DFT results

Ti5Mo (P-1, triclinic)
functional: PBEsol
atomic volume: 16.2 A^3/atom

Tl2LiIrCl6 (I4/m, tetragonal)
functional: HSE12s
B_0: 26 GPa